Computed values

Within r²SCAN + T-matrix, the point defect Sc_{Al} in α-alumina (neutral) (remark: not checked against measurements) is found to have a minimum resonant phonon-scattering frequency, sharp or broad, from the phase shifts δ(ω) of 7.4 THz.